{"formula": "B6ClK3O10", "sg": "#160", "case": "at 600 kelvin", "xc": "r2SCAN", "frequency below which heat is carried (50%) [cm-1]": 130, "frequency below which heat is carried (90%) [cm-1]": 789}
{"formula": "GeO3Tl2", "sg": "#36", "case": "at 300 kelvin", "xc": "r²SCAN+rVV10", "frequency below which heat is carried (50%) [cm-1]": 26, "frequency below which heat is carried (90%) [cm-1]": 261}
{"formula": "kilchoanite (Ca3O7Si2)", "case": "at 600 kelvin", "xc": "r2SCAN", "frequency below which heat is carried (50%) [cm-1]": 64, "frequency below which heat is carried (90%) [cm-1]": 190}
{"formula": "Mg3PtO2(BO3)2", "sg": "C2/m", "case": "at 300 K", "xc": "r2SCAN", "frequency below which heat is carried (50%) [cm-1]": 113, "frequency below which heat is carried (90%) [cm-1]": 245}
{"formula": "Ba6S2Se3Te", "sg": "#12", "case": "at 600 kelvin", "xc": "r²SCAN+rVV10", "frequency below which heat is carried (50%) [cm-1]": 36, "frequency below which heat is carried (90%) [cm-1]": 79}
{"formula": "NbVO4", "sg": "C2/m", "case": "at 600 K", "xc": "r²SCAN+U", "frequency below which heat is carried (50%) [cm-1]": 84, "frequency below which heat is carried (90%) [cm-1]": 316}
{"formula": "CdO3V", "sg": "#62", "case": "at 600 kelvin", "xc": "r²SCAN+U", "frequency below which heat is carried (50%) [cm-1]": 52, "frequency below which heat is carried (90%) [cm-1]": 536}
{"formula": "GaNiTa", "sg": "#216", "case": "at 600 kelvin", "xc": "r2SCAN", "frequency below which heat is carried (50%) [cm-1]": 59, "frequency below which heat is carried (90%) [cm-1]": 124}
{"formula": "CsCl-type CsI", "case": "at 300 kelvin", "xc": "r²SCAN+rVV10", "frequency below which heat is carried (50%) [cm-1]": 40, "frequency below which heat is carried (90%) [cm-1]": 60}
{"formula": "MgMnMo2N4", "sg": "P2/c", "case": "at 600 K", "xc": "r2SCAN", "frequency below which heat is carried (50%) [cm-1]": 193, "frequency below which heat is carried (90%) [cm-1]": 317}
{"formula": "I-Cu2MoS4", "sg": "#121", "case": "at 300 kelvin", "xc": "r²SCAN+rVV10", "frequency below which heat is carried (50%) [cm-1]": 55, "frequency below which heat is carried (90%) [cm-1]": 128}
{"formula": "Mg2NiO8Ta2", "sg": "#15", "case": "at 600 kelvin", "xc": "r²SCAN+U", "frequency below which heat is carried (50%) [cm-1]": 59, "frequency below which heat is carried (90%) [cm-1]": 331}
{"formula": "SmAlO3", "sg": "Pnma", "case": "at 600 K", "xc": "r2SCAN", "frequency below which heat is carried (50%) [cm-1]": 74, "frequency below which heat is carried (90%) [cm-1]": 501}
{"formula": "B2BiMnO6", "sg": "#2", "case": "at 600 kelvin", "xc": "r²SCAN+U", "frequency below which heat is carried (50%) [cm-1]": 65, "frequency below which heat is carried (90%) [cm-1]": 378}
{"formula": "orthorhombic antiperovskite OSiSr3", "case": "at 300 kelvin", "xc": "r²SCAN+rVV10", "frequency below which heat is carried (50%) [cm-1]": 62, "frequency below which heat is carried (90%) [cm-1]": 149}
{"formula": "BBaBiO4", "sg": "#62", "case": "at 600 kelvin", "xc": "r2SCAN", "frequency below which heat is carried (50%) [cm-1]": 42, "frequency below which heat is carried (90%) [cm-1]": 175}
{"formula": "IrSSi", "sg": "#14", "case": "at 600 kelvin", "xc": "r2SCAN", "frequency below which heat is carried (50%) [cm-1]": 72, "frequency below which heat is carried (90%) [cm-1]": 113}
{"formula": "AgO6TeTi", "sg": "#15", "case": "at 600 kelvin", "xc": "r2SCAN", "frequency below which heat is carried (50%) [cm-1]": 60, "frequency below which heat is carried (90%) [cm-1]": 175}
{"formula": "rhombohedral CoLa2MnO6", "case": "at 300 kelvin", "xc": "r²SCAN+U", "frequency below which heat is carried (50%) [cm-1]": 93, "frequency below which heat is carried (90%) [cm-1]": 399}
{"formula": "AuCuO4Y2", "sg": "#187", "case": "at 600 kelvin", "xc": "r2SCAN", "frequency below which heat is carried (50%) [cm-1]": 50, "frequency below which heat is carried (90%) [cm-1]": 196}
{"formula": "Ge3O4", "sg": "P42/mbc", "case": "at 300 K", "xc": "r2SCAN", "frequency below which heat is carried (50%) [cm-1]": 51, "frequency below which heat is carried (90%) [cm-1]": 178}
{"formula": "O5PdSe2", "sg": "#15", "case": "at 600 kelvin", "xc": "r²SCAN+rVV10", "frequency below which heat is carried (50%) [cm-1]": 42, "frequency below which heat is carried (90%) [cm-1]": 210}
{"formula": "F6MgNi2", "sg": "#162", "case": "at 600 kelvin", "xc": "r²SCAN+U", "frequency below which heat is carried (50%) [cm-1]": 97, "frequency below which heat is carried (90%) [cm-1]": 269}
{"formula": "titanite-type CaGe2O5", "sg": "C2/c", "case": "at 600 K", "xc": "r2SCAN", "frequency below which heat is carried (50%) [cm-1]": 80, "frequency below which heat is carried (90%) [cm-1]": 288}